First-principles data

[r2SCAN0] triclinic RbAsCl3F in P1, no. 1, under biaxial strain of -1.5% in the (001) plane: computed band gap = 5.63 eV
[r2SCAN+rVV10] cubic InScLaMg in F-43m, no. 216: formation energy = -0.37 eV/atom
[GGA-PBEsol] orthorhombic Pt10PrLa in Immm, no. 71: N(E) within ~0.4 eV of EF = 1.146 states/eV per atom, spin polarization near EF = 42.02 %, maximum local spin moment = 1.866 μB, ΔE_mix vs. P6/mmm PrPt5 and P6/mmm LaPt5 = -1.582 meV atom⁻¹
[HSE12s] tetragonal SnCd2SiAs4 in I-42m, no. 121, uniaxial strain ε = +3.6% along [100]: average volume per atom = 26.3 Å^3/atom